Computed values

With PBE, we obtain for Ta3Nb3As2P4 (No. 25) (2/2 superlattice) a mean bond length at the Ta site for 6-fold coordination of 2.572 angstrom.
With EAM (force field), we obtain for AuCuPd (P2/m) (1 + 1 superlattice) (remark: doubtful: it relaxed to a cell whose proportions differ from the given one's by over 8%) a B_0 of 160 GPa.
Calculations on a sheet of SnSTe (two layers, turned 180°, Te over S) with rev-vdW-DF2 (remark: doubtful) yield a WF of 5.7 eV.
Calculations on Co2PdPtNi2 (No. 156) (1/1 superlattice) with PW91 yield a N(E) within ~0.4 eV of E_F of 1.165 states/eV per atom, a near-E_F spin polarization of -67.74 % and a highest spin moment of any atom of 1.825 Bohr magnetons.
Calculations on chromium disulfide (No. 122) with LDA (remark: doubtful: it includes the strain energy of another functional's geometry) yield a ΔH_f of -0.3 eV/atom.
With PBE+D3(BJ), we obtain for Al2AsPS4Se4 (P2) (1 + 1 superlattice) an electron effective mass m* of 0.69 m₀.
Calculations on a 2D slab of Bi2SeTe2 with r2SCAN (remark: doubtful: it includes the strain energy of another functional's geometry) yield a ΔH_f of -0.3 eV/atom.
Calculations on Li2AgBi (No. 216) with PBEsol yield a N(E) within ~0.4 eV of E_F of 0.100 states/eV per atom.